Crystal  System  Method  Remark  Result
reaction Ta(N(CH3)2)(NH2)* → Ta(HN(CH3)2)(NH)* on N-terminated ε-TaN(10-11)  -  r2SCAN+rVV10//rev-vdW-DF2  this method puts whole depositions too far uphill  reaction energy (each species adsorbed separately) 0.26 eV
reaction in water in which H2O2, acting with NH3, oxidizes the Ge–Si bond of Ge(SiH3)(OH)2-SiH3 (a molecular model of SiGe)  3 additional explicit water molecules, 1 M preassociated etchant, stepwise oxidation  ωB97M-V/C-PCM//B3LYP-D4  this method missed its lab check; the change with temperature is unreliable; ωB97M-V's barriers for Ge and SiGe are far above those from measured etch rates  log10 of the Eyring rate per bond in s⁻¹ (80 °C, 1 mol/L of preassociated etchant) 1.4